Calculated properties

- TiRhPdGa (F-43m), on the lattice of MnRhPdGa: PBEsol+SOC density of states N(E) averaged over approximately E$_F$ ± 0.2 eV 0.860 states/eV per atom
- orthorhombic LaCuAg$_3$Si$_2$ (Amm2): r²SCAN density of states N(E) averaged over approximately E$_F$ ± 0.2 eV 0.313 states/eV per atom
- CrWN2 (Pmm2), +1.6% biaxial strain in the (001) plane: r²SCAN+rVV10 density of states N(E) averaged over approximately E$_F$ ± 0.2 eV 0.671 states/eV per atom, Fermi velocity averaged over the Fermi surface 3.203 10⁵ m/s
- tetragonal Sc$_4$Sb$_2$PSe (P4/mmm), on the lattice of Sc4As2PSe: r²SCAN density of states N(E) averaged over approximately E$_F$ ± 0.2 eV 0.232 states/eV per atom, Hill-averaged shear modulus G$_H$ 65.40 GPa, aggregate Young's modulus Y (VRH) 167.7 GPa, second-order elastic constant C$_{11}$ 299.8 GPa, second-order elastic constant C$_{12}$ 40.93 GPa, second-order elastic constant C$_{13}$ 42.35 GPa
- tetragonal Co$_5$PtCu (I4mm), +1.5% shear strain between [110] and [001]: r²SCAN density of states N(E) averaged over approximately E$_F$ ± 0.2 eV 0.674 states/eV per atom, spin polarisation near the Fermi level -58.22 %, largest local magnetic moment (spin contribution) 2.060 μ_B, strain energy 1.112 meV atom⁻¹, τ 2.022 GPa
- orthorhombic NiRuCu$_3$ (Imm2): HSE density of states N(E) averaged over approximately E$_F$ ± 0.2 eV 0.509 states/eV per atom
- hexagonal Y$_3$RuZn$_3$Ge$_2$ (P$\bar{6}$2m): GGA-PBEsol density of states N(E) averaged over approximately E$_F$ ± 0.2 eV 0.475 states/eV per atom, Hill-averaged shear modulus G$_H$ 51.43 GPa, aggregate Young's modulus Y (VRH) 130.5 GPa, second-order elastic constant C$_{11}$ 144.7 GPa, second-order elastic constant C$_{12}$ 46.73 GPa, second-order elastic constant C$_{13}$ 80.61 GPa
- tetragonal Hf$_2$Cu$_2$GaSiAs$_2$ (P$\bar{4}$m2): r²SCAN+SOC density of states N(E) averaged over approximately E$_F$ ± 0.2 eV 0.230 states/eV per atom
- Ag3In2Sn2 (I4mm), +1% biaxial strain in the (001) plane: GGA-PBEsol density of states N(E) averaged over approximately E$_F$ ± 0.2 eV 0.325 states/eV per atom, strain energy 0.263 meV atom⁻¹, mean in-plane normal stress in the tension-positive convention 0.265 GPa
- tetragonal Ni$_5$LiP (P4/mmm), +1.5% uniaxial strain along [110]: r²SCAN+rVV10 density of states N(E) averaged over approximately E$_F$ ± 0.2 eV 0.831 states/eV per atom, spin polarisation near the Fermi level -58.86 %, largest local magnetic moment (spin contribution) 0.506 μ_B, strain energy 1.496 meV atom⁻¹, σ$_{uniaxial}$ (tensile > 0) 2.862 GPa
- Sn3S (Pmm2), +2% biaxial strain in the (001) plane: MVS (remark: doubtful: the k-mesh, or the interpolation on it, may be too coarse) density of states N(E) averaged over approximately E$_F$ ± 0.2 eV 0.319 states/eV per atom, Fermi velocity averaged over the Fermi surface 8.242 10⁵ m/s
- monoclinic MnAg$_2$ (C2/m), +1.5% biaxial strain in the (010) plane: r²SCAN density of states N(E) averaged over approximately E$_F$ ± 0.2 eV 0.413 states/eV per atom, largest local magnetic moment (spin contribution) 4.135 μ_B
- A15 V$_3$Si: vdW-DF2 density of states N(E) averaged over approximately E$_F$ ± 0.2 eV 1.653 states/eV per atom
- orthorhombic Ta$_2$RhPt (Cmmm): TM density of states N(E) averaged over approximately E$_F$ ± 0.2 eV 0.664 states/eV per atom, Fermi velocity averaged over the Fermi surface 5.783 10⁵ m/s
- monoclinic Mo$_5$Ag$_2$ (C2/m), on the lattice of Mo5Cu2: r²SCAN density of states N(E) averaged over approximately E$_F$ ± 0.2 eV 0.682 states/eV per atom
- orthorhombic Co$_2$Ag$_3$Ir$_3$ (Amm2): HSE density of states N(E) averaged over approximately E$_F$ ± 0.2 eV 0.384 states/eV per atom, spin polarisation near the Fermi level -32.89 %, largest local magnetic moment (spin contribution) 2.339 μ_B
- tetragonal CaCo$_2$Ga$_2$ (I4/mmm): GGA-PBEsol density of states N(E) averaged over approximately E$_F$ ± 0.2 eV 0.511 states/eV per atom, Hill-averaged shear modulus G$_H$ 36.99 GPa, aggregate Young's modulus Y (VRH) 97.86 GPa, second-order elastic constant C$_{11}$ 141.8 GPa, second-order elastic constant C$_{12}$ 55.04 GPa, second-order elastic constant C$_{13}$ 76.97 GPa
- body-centered cubic Sn: vdW-DF2 density of states N(E) averaged over approximately E$_F$ ± 0.2 eV 0.719 states/eV per atom, Fermi velocity averaged over the Fermi surface 11.48 10⁵ m/s
- rock-salt VC: GGA-PBEsol density of states N(E) averaged over approximately E$_F$ ± 0.2 eV 0.550 states/eV per atom, Fermi velocity averaged over the Fermi surface 4.783 10⁵ m/s, energy difference ΔE with respect to the Cmcm phase -422.2 meV atom⁻¹
- rhombohedral HgVF$_6$ (R$\bar{3}$): r²SCAN density of states N(E) averaged over approximately E$_F$ ± 0.2 eV 0.543 states/eV per atom, spin polarisation near the Fermi level 100 %, largest local magnetic moment (spin contribution) 0.978 μ_B
- α-TiPd, -3.6% uniaxial strain along [100]: DFT-LDA density of states N(E) averaged over approximately E$_F$ ± 0.2 eV 1.253 states/eV per atom, Fermi velocity averaged over the Fermi surface 2.687 10⁵ m/s
- tetragonal PdCuSb$_4$ (P4/mmm): r²SCAN+rVV10 density of states N(E) averaged over approximately E$_F$ ± 0.2 eV 0.417 states/eV per atom
- tetragonal Ti$_4$MnAu$_3$ (P4/mmm): r²SCAN density of states N(E) averaged over approximately E$_F$ ± 0.2 eV 0.652 states/eV per atom, spin polarisation near the Fermi level 12.14 %, largest local magnetic moment (spin contribution) 0.760 μ_B
- Hf2RuGe2 (P4/mbm): DFT-LDA density of states N(E) averaged over approximately E$_F$ ± 0.2 eV 0.305 states/eV per atom
- tetragonal LaZn$_3$Al (I4mm), -0.8% uniaxial strain along [110]: HSE density of states N(E) averaged over approximately E$_F$ ± 0.2 eV 0.314 states/eV per atom
- TiP (Fm-3m): WC density of states N(E) averaged over approximately E$_F$ ± 0.2 eV 0.635 states/eV per atom, Fermi velocity averaged over the Fermi surface 5.255 10⁵ m/s
- Y3PdNiCuSi3 (P-6): DFT-LDA density of states N(E) averaged over approximately E$_F$ ± 0.2 eV 0.327 states/eV per atom
- cubic La$_6$C$_2$SnSb (Fm$\bar{3}$m): HSE03 density of states N(E) averaged over approximately E$_F$ ± 0.2 eV 0.537 states/eV per atom, Hill-averaged shear modulus G$_H$ 45.14 GPa, aggregate Young's modulus Y (VRH) 110.6 GPa, second-order elastic constant C$_{11}$ 142.3 GPa, second-order elastic constant C$_{12}$ 29.23 GPa, second-order elastic constant C$_{44}$ 38.82 GPa
- PdPtGe (P63mc), +2.4% biaxial strain in the (0001) plane: TM density of states N(E) averaged over approximately E$_F$ ± 0.2 eV 0.374 states/eV per atom
- tetragonal CaCu$_6$Si$_2$ (P4/mmm): BLYP density of states N(E) averaged over approximately E$_F$ ± 0.2 eV 0.280 states/eV per atom
- hexagonal LaCdIn (P6$_3$mc): LAK density of states N(E) averaged over approximately E$_F$ ± 0.2 eV 0.130 states/eV per atom
- hexagonal SrNiCuSi (P6$_3$mc), -0.8% uniaxial strain along [11-20]: r²SCAN density of states N(E) averaged over approximately E$_F$ ± 0.2 eV 0.403 states/eV per atom, strain energy 0.501 meV atom⁻¹, σ$_{uniaxial}$ (tensile > 0) -1.180 GPa